r²SCAN+D3(BJ) gives HfSn2SSe5 in P3m1 (-0.75% uniaxial strain along [1-100]) a theoretical band gap of 0.9 eV.